First-principles data

| formula | case | theory | remark | result |
|---|---|---|---|---|
| low-density non-crystalline InGaZnO4 (mass density 5.53 g/cm³) | Zn atom (neighbours O at 1.90, 1.94, 2.03 and 2.09 Å; nearest metal In at 2.92 Å; 4.38 Å from the defect) at an O vacancy holding one H (charge 0; as H on metal; the missing O was bonded to 2 In, 1 Ga and 1 Zn; nearest metals Zn at 1.6 Å, In at 2.1 Å, In at 2.7 Å, Ga at 3.2 Å and Zn at 3.5 Å) | DFT-r2SCAN | a learned potential made the glass; this form is never the stable one in HSE06 | s-projected atomic spin population (PAW sphere) 0.002 electrons; l = 1 projected spin population in the atom's PAW augmentation sphere 0.001 electrons; local d spin magnetization in the PAW sphere 0.002 electrons |
| otherwise clean germanium (001)-(2×1) surface | reaction H* + Cl* → HCl(g) (recombinative desorption) at the two atoms of one dimer (Ge-H and Sn-Cl), surface supercell of 2.56 nm² | r2SCAN+rVV10 | the reference surface relaxed to a lower form | zero-point correction to the activation barrier -0.09 eV; zero-point vibrational energy (ZPVE) correction to the reaction energy for forming the separated products -0.05 eV |
| a-GaZnO (Ga:Zn = 1:2) | Ga atom (bonded to 5 O at 1.89 to 2.12 Å), quenched structure 1, no defects | LAK on r2SCAN geometries | such values missed their lab check; a learned potential made the glass | ⁷¹Ga quadrupole coupling C_Q (eQV_zz/h) -23.8 MHz |
| bare (110) face of molybdenum | reaction C4H7O* + H2 → butanal + H* at a full inhibitor layer of butanal (bound by butanal → C4H7O* + ½ H2; 5.9 per nm²), 1.54 nm² periodic slab, gas held at 10 Pa | transition-state theory on rev-vdW-DF2//r2SCAN+rVV10 | r2SCAN+rVV10 missed its lab check on layers' densities and losses; a lower path may exist; the reference surface relaxed to a lower form; the saddle may be that of another motion | log10(k_rev/s⁻¹) at 250 °C -0.6; decadic logarithm of the reaction probability per incident molecule at 250 °C -10.8 |